First-principles data

Formula; Case; Theory; Remark; Result
amorphous ternary oxide containing indium and gallium in a mole ratio of 1 to 1; "O atom (of a hydroxyl; neighbours Ga at 1.90 Å (which has 5 O), In at 2.08 Å (5 O); H at 0.966 Å; 0.97 Å from the defect) at interstitial H (charge +1; as a hydroxyl; nearest metals In at 2.5 Å, Ga at 2.5 Å, Ga at 2.7 Å, Ga at 3.1 Å and Ga at 3.1 Å)"; r²SCAN with a full core hole; "such values missed their lab check; a learned potential made the glass; includes a lasting rearrangement of the glass"; "shift of the onset of the O K-edge absorption (relative to the same atom without the defect) 1.78 eV; shift of the centroid of the O K-edge absorption (relative to the same atom without the defect) 0.93 eV"
amorphous InGaZnO4 of low density (5.24 g/cm³); "O atom (neighbours Zn at 1.91 Å (which has 3 O), Ga at 1.91 Å (3 O), Zn at 1.92 Å (4 O), Zn at 2.11 Å (4 O); 2.74 Å from the defect) at an O vacancy (charge 0; the missing O was bonded to 1 In, 1 Ga and 1 Zn; nearest metals In at 1.4 Å, Ga at 1.4 Å, Zn at 2.6 Å, Zn at 3.4 Å and Zn at 3.5 Å)"; LAK with a full core hole on r²SCAN geometries; "such values missed their lab check; a learned potential made the glass"; "shift of the onset of the O K-edge absorption (relative to the same atom without the defect) -0.41 eV; shift of the centroid of the O K-edge absorption (relative to the same atom without the defect) 0.08 eV"
amorphous Ga-Zn oxide (Ga:Zn = 2:1); "O atom (of a hydroxyl; neighbours Ga at 1.93 Å (which has 5 O), Zn at 2.08 Å (5 O), Zn at 2.16 Å (5 O); H at 0.973 Å; 0.97 Å from the defect) at interstitial H (charge +1; as a hydroxyl; nearest metals Zn at 2.4 Å, Ga at 2.4 Å, Ga at 2.5 Å, Zn at 2.6 Å and Ga at 2.7 Å)"; r²SCAN with half a core hole; "such values missed their lab check; a learned potential made the glass"; "shift of the onset of the O K-edge absorption (relative to the same atom without the defect) 2.31 eV; shift of the centroid of the O K-edge absorption (relative to the same atom without the defect) 1.06 eV"
amorphous ternary oxide containing indium and gallium in a mole ratio of 3 to 1; "O atom (neighbours Ga at 1.87 Å (which has 4 O), Ga at 1.92 Å (4 O), In at 2.33 Å (6 O), In at 2.34 Å (5 O); 2.58 Å from the defect) at an O vacancy (charge +2; the missing O was bonded to 2 In and 2 Ga; nearest metals Ga at 2.2 Å, Ga at 2.3 Å, In at 2.3 Å, In at 2.4 Å and Ga at 3.6 Å)"; r²SCAN with half a core hole; "such values missed their lab check; a learned potential made the glass"; "shift of the onset of the O K-edge absorption (relative to the same atom without the defect) -0.24 eV; shift of the centroid of the O K-edge absorption (relative to the same atom without the defect) -0.30 eV"
amorphous Ga-Zn oxide (Ga:Zn = 1:5); "O atom (neighbours Ga at 1.84 Å (which has 3 O), Zn at 1.98 Å (4 O), Zn at 2.01 Å (4 O), Zn at 2.26 Å (5 O); 2.86 Å from the defect) at an O vacancy (charge 0; the missing O was bonded to 2 Ga and 1 Zn; nearest metals Ga at 1.4 Å, Ga at 1.6 Å, Zn at 1.7 Å, Zn at 3.3 Å and Zn at 3.4 Å)"; r²SCAN with half a core hole; "such values missed their lab check; a learned potential made the glass"; "shift of the onset of the O K-edge absorption (relative to the same atom without the defect) -0.62 eV; shift of the centroid of the O K-edge absorption (relative to the same atom without the defect) -0.14 eV"
amorphous In-Zn oxide (In:Zn = 1:5); "O atom (of a hydroxyl; neighbours Zn at 1.94 Å (which has 4 O), Zn at 2.03 Å (4 O), Zn at 2.26 Å (4 O); H at 0.983 Å; 0.98 Å from the defect) at interstitial H (charge +1; as a hydroxyl; nearest metals Zn at 2.2 Å, Zn at 2.4 Å, Zn at 2.4 Å, Zn at 2.7 Å and In at 2.7 Å)"; r²SCAN with half a core hole; "such values missed their lab check; a learned potential made the glass; includes a lasting rearrangement of the glass"; "shift of the onset of the O K-edge absorption (relative to the same atom without the defect) 1.60 eV; shift of the centroid of the O K-edge absorption (relative to the same atom without the defect) 1.29 eV"
amorphous In-Ga-Zn-O (In:Ga:Zn = 1:1:2); "O atom (of a hydroxyl; neighbours Zn at 2.08 Å (which has 4 O), Zn at 2.11 Å (4 O), In at 2.13 Å (5 O); H at 0.988 Å; 0.99 Å from the defect) at interstitial H (charge +1; as a hydroxyl; nearest metals Zn at 2.4 Å, Zn at 2.6 Å, Ga at 2.6 Å, In at 2.8 Å and Ga at 2.8 Å)"; LAK with a full core hole on r²SCAN geometries; "such values missed their lab check; a learned potential made the glass"; "shift of the onset of the O K-edge absorption (relative to the same atom without the defect) 2.53 eV; shift of the centroid of the O K-edge absorption (relative to the same atom without the defect) 0.93 eV"
amorphous ternary oxide containing indium and gallium in a mole ratio of 1 to 5; "O atom (of a hydroxyl; neighbours Ga at 1.94 Å (which has 5 O), Ga at 2.02 Å (5 O); H at 0.974 Å; 0.97 Å from the defect) at interstitial H (charge +1; as a hydroxyl; nearest metals Ga at 2.4 Å, Ga at 2.5 Å, Ga at 2.9 Å, In at 3.0 Å and Ga at 3.1 Å)"; LAK with a full core hole on r²SCAN geometries; "such values missed their lab check; a learned potential made the glass; includes a lasting rearrangement of the glass"; "shift of the onset of the O K-edge absorption (relative to the same atom without the defect) 1.96 eV; shift of the centroid of the O K-edge absorption (relative to the same atom without the defect) 1.04 eV"
amorphous In-Ga-Zn-O (In:Ga:Zn = 1:3:2); "O atom (neighbours Ga at 1.84 Å (which has 4 O), Ga at 1.90 Å (5 O), In at 2.11 Å (5 O); 2.9 Å from the defect) at an O vacancy (charge +2; the missing O was bonded to 2 Ga and 1 Zn; nearest metals Ga at 1.9 Å, Zn at 2.6 Å, Ga at 2.6 Å, Ga at 3.3 Å and Zn at 3.4 Å)"; LAK with a full core hole on r²SCAN geometries; "such values missed their lab check; a learned potential made the glass"; "shift of the onset of the O K-edge absorption (relative to the same atom without the defect) -0.63 eV; shift of the centroid of the O K-edge absorption (relative to the same atom without the defect) 0.03 eV"
amorphous In-Ga-Zn oxide (In:Ga:Zn = 2:1:2); "O atom (of a hydroxyl; neighbours Ga at 2.00 Å (which has 5 O), In at 2.13 Å (5 O), In at 2.47 Å (5 O); H at 1.000 Å; 1.0 Å from the defect) at interstitial H (charge +1; as a hydroxyl; nearest metals Zn at 2.5 Å, Ga at 2.5 Å, Zn at 2.5 Å, In at 2.7 Å and In at 2.7 Å)"; LAK with a full core hole on r²SCAN geometries; "such values missed their lab check; a learned potential made the glass; includes a lasting rearrangement of the glass"; "shift of the onset of the O K-edge absorption (relative to the same atom without the defect) 1.68 eV; shift of the centroid of the O K-edge absorption (relative to the same atom without the defect) 1.19 eV"
amorphous ternary oxide containing indium and gallium in a mole ratio of 1 to 2; "O atom (of a hydroxyl; neighbours Ga at 1.93 Å (which has 5 O), In at 2.41 Å (7 O); H at 0.971 Å; 0.97 Å from the defect) at interstitial H (charge +1; as a hydroxyl; nearest metals Ga at 2.3 Å, In at 2.7 Å, Ga at 3.1 Å, In at 3.3 Å and Ga at 3.3 Å)"; LAK with a full core hole on r²SCAN geometries; "such values missed their lab check; a learned potential made the glass"; "shift of the onset of the O K-edge absorption (relative to the same atom without the defect) 1.90 eV; shift of the centroid of the O K-edge absorption (relative to the same atom without the defect) 0.76 eV"
amorphous In-Ga-Zn oxide (In:Ga:Zn = 1:1:4); O atom (of those within 4 Å) whose 1s level changes most at an O vacancy (charge +2); LAK with a full core hole on r²SCAN geometries; "such values missed their lab check; a learned potential made the glass; some sites include a lasting rearrangement of the glass"; "shift of the onset of the O K-edge absorption (relative to the same atom without the defect, mean over the 4 sites where it's bonded to 1 Ga and 3 Zn) 0.34 eV; shift of the onset of the O K-edge absorption (relative to the same atom without the defect, mean over the 5 sites where it's bonded to 1 In, 1 Ga and 1 Zn) -0.39 eV; shift of the onset of the O K-edge absorption (relative to the same atom without the defect, mean over the 4 sites where it's bonded to 4 Zn) -0.33 eV; shift of the centroid of the O K-edge absorption (relative to the same atom without the defect, mean over 24 sites) -0.14 eV; shift of the centroid of the O K-edge absorption (relative to the same atom without the defect, lowest of 24 sites) -0.83 eV; shift of the centroid of the O K-edge absorption (relative to the same atom without the defect, highest of 24 sites) 0.19 eV"